First-principles data

* hexagonal LiPt2Sn(10-10) surface (space group P63/mmc, No. 194), 11.7 Å thick: GGA-PBE surface formation energy 1.13 J/m²
* tetragonal Ni2B(101) surface (space group I4/mcm, No. 140), 6.4 Å thick: vdW-DF2 (remark: doubtful: it includes the strain energy of another functional's geometry) surface formation energy 1.60 J/m²
* polar orthorhombic ZrO2(100) surface, 7.9 Å thick: rigid-ion Morse (force field) (remark: doubtful: the cells may differ in a second way, such as a distortion that only some of them made, so their differences needn't come from the stated change) surface formation energy 2.10 J/m² [measured: ZrO2 (monoclinic, P21/c): mean surface energy 1.9 J/m² (surface enthalpy, derived from experimental data)]
* tetragonal LaIrGe3(100) surface (space group I4mm, No. 107), 4.5 Å thick: GGA-PBE surface formation energy 0.98 J/m²
* rhombohedral Pb5S4Se(11-20) surface (space group R-3m, No. 166), 6.3 Å thick: GGA-PBEsol surface formation energy 0.63 J/m²
* monoclinic Mg3Zn2O5(100) surface (space group C2/m, No. 12), 17.1 Å thick: DFT-LDA surface formation energy 2.89 J/m²
* hcp Ni(0001) surface (space group P63/mmc, No. 194), 10.0 Å thick: PET-OMat-S (machine-learned potential) surface formation energy 1.95 J/m² [measured: Ni (Fm-3m): mean surface energy 1.81 J/m² (solid at melting point)]
* orthorhombic CaHfSi2(010) surface (space group Amm2, No. 38), 10.0 Å thick: MACE-MPA-0 (machine-learned potential) surface formation energy 1.37 J/m²
* ScAu2In (space group Fm-3m), (110) surface, 9.5 Å film: r²SCAN surface formation energy 1.04 J/m²
* trigonal Al2NP(11-20) surface (space group P3m1, No. 156), 5.2 Å thick: PET-OMAD-S (machine-learned potential) surface formation energy 0.80 J/m²
* monoclinic Pb2SeTe(100) surface (space group C2/m, No. 12), 21.7 Å thick: GGA-PBEsol surface formation energy 0.40 J/m²
* CoNiB2 (space group Amm2), (010) surface, 7.3 Å film: DFT-LDA (remark: doubtful: it includes the strain energy of another functional's geometry) surface formation energy 3.37 J/m²
* orthorhombic TiNbCu4(110) surface (space group Amm2, No. 38), 7.7 Å thick: r²SCAN (remark: doubtful: it includes the strain energy of another functional's geometry) surface formation energy 2.08 J/m²
* tetragonal AgCoAl(100) surface (space group I4mm, No. 107), 5.8 Å thick: RPBE (remark: doubtful: it includes the strain energy of another functional's geometry) surface formation energy 1.39 J/m²
* trigonal LaYO3(11-20) surface (space group P3m1, No. 156), 5.7 Å thick: SevenNet-l3i5 (machine-learned potential) surface formation energy 1.07 J/m²
* B3As2Sb (space group P3m1), (11-20) surface, 5.2 Å film: r²SCAN surface formation energy 1.36 J/m²
* hexagonal TaSnS2(11-20) surface (space group P63/mmc, No. 194), 6.6 Å thick: r²SCAN+rVV10 (remark: doubtful: it includes the strain energy of another functional's geometry) surface formation energy 1.28 J/m²
* InP(110) surface, 4.2 Å thick: PBEsol+D3(BJ) (remark: doubtful: it includes the strain energy of another functional's geometry) surface formation energy 0.79 J/m² [measured: surface energy 0.86 J/m² (single crystal, (110) face, indentation bend fracture)]
* hexagonal Zr3Al(0001) surface (space group P63/mmc, No. 194), 5.0 Å thick: WC (remark: doubtful: it includes the strain energy of another functional's geometry) surface formation energy 1.78 J/m²
* cubic Ba2YNbO6(110) surface (space group Fm-3m, No. 225), 9.0 Å thick: GGA-PBE surface formation energy 1.19 J/m²
* monteponite (CdO), (110) facet, 20.3 Å thick: LDA (VWN) (remark: doubtful: it includes the strain energy of another functional's geometry) surface formation energy 1.52 J/m² [measured: CdO (Fm-3m): mean surface energy 0.5 J/m² (rough surface enthalpy from heat of dissolution of powder, heat of solution calorimetry)]
* monoclinic LiAg2(001) surface (space group P2/m, No. 10), 13.5 Å thick: PBE+D3 surface formation energy 1.21 J/m²
* galena (PbS) (space group Fm-3m, No. 225), (110) facet, 6.4 Å thick: SCAN (remark: doubtful: it includes the strain energy of another functional's geometry) surface formation energy 0.69 J/m²
* trigonal Al5GaN6(10-10) surface (space group P31m, No. 157), 9.4 Å thick: GGA-PBEsol surface formation energy 2.39 J/m²
* orthorhombic MgZnO2(100) surface (space group Pmn21, No. 31), 6.5 Å thick: PET-MAD-S 1.6 (machine-learned potential) surface formation energy 1.34 J/m²
* orthorhombic MgZnHgTe3(100) surface (space group Imm2, No. 44), 8.9 Å thick: PET-OMAD-S (machine-learned potential) surface formation energy 0.25 J/m²
* L12 AuAg3(111) surface (space group Pm-3m, No. 221), 7.2 Å thick: EAM (force field) surface formation energy 0.94 J/m²
* rhombohedral VNiF(11-20) surface (space group R3m, No. 160), 6.6 Å thick: GGA-PBE surface formation energy 1.24 J/m²
* HfTaCN (space group R3m), (11-20) surface, 7.9 Å film: SevenNet-0 (machine-learned potential) surface formation energy 2.16 J/m²
* monoclinic Pt2SSe2Te(010) surface (space group Cm, No. 8), 5.7 Å thick: GGA-PBEsol surface formation energy 0.94 J/m²
* SrHfSbBi (space group R3m), (11-20) surface, 8.5 Å film: PET-MAD-S 1.6 (machine-learned potential) surface formation energy 0.76 J/m²
* trigonal In2NAs(11-20) surface (space group P3m1, No. 156), 7.9 Å thick: GGA-PBE surface formation energy 0.19 J/m²